{"formula": "MgZrBi2", "sg": "R-3m", "case": "+1% uniaxial strain along [0001], other dimensions held", "xc": "DFT-PBE", "mean density of states in a window of roughly ±0.2 eV centred on EF [states/eV per atom]": 0.454, "average band velocity magnitude at EF [10⁵ m/s]": 4.792}
{"formula": "GeHfCSn", "sg": "R3m", "xc": "DFT-r2SCAN", "mean density of states in a window of roughly ±0.2 eV centred on EF [states/eV per atom]": 0.351, "average band velocity magnitude at EF [10⁵ m/s]": 7.573}
{"formula": "CrTaTe4", "sg": "Cmmm", "xc": "DFT-PBE", "mean density of states in a window of roughly ±0.2 eV centred on EF [states/eV per atom]": 0.562, "DOS spin polarization near EF [%]": 24.88, "max. atomic spin moment ms [μB]": 2.465}
{"formula": "dyscrasite (Ag3Sb)", "sg": "Pmm2", "case": "+2% biaxial strain in the (100) plane", "xc": "DFT-r2SCAN", "mean density of states in a window of roughly ±0.2 eV centred on EF [states/eV per atom]": 0.319, "average of the two in-plane principal stresses (tension taken as positive) [GPa]": 1.922}